DFT results

ScPd₂Al (space group P6₃/mmc)
functional: DFT (r2SCAN)
ρ_calc: 6.97 g/cm^3
E_hull (compound itself excluded from the hull): 40 meV per atom
atomisation energy per atom: 4.88 eV per atom
DOS at EF: 0.67 per eV per atom